DFT results

## Ag6GeSO8 in I41/amd, (001) plane strained biaxially by +1%, remaining dimensions unchanged
r2SCAN meta-GGA results
average nearest-neighbour interatomic distance: 1.867 Å
minimum first-shell coordination distance d_min of Ge: 1.770 Å
d_max from Ge to its first coordination shell: 1.770 Å

## Mg2Al2Se5 in P-3m1
PBEsol+D3(BJ) results
hole conductivity effective mass (directional harmonic mean): 0.602 m_0

## Pt2Ni in Cmcm
BLYP results
remark: doubtful: it includes the strain energy of another functional's geometry
enthalpy of formation: 0.03 eV per atom

## YNi4Si6 in I-42m, with the lattice vectors of YRu4Si6
r2SCAN meta-GGA results
density of states N(E) averaged over approximately EF ± 0.4 eV: 0.437 states/eV per atom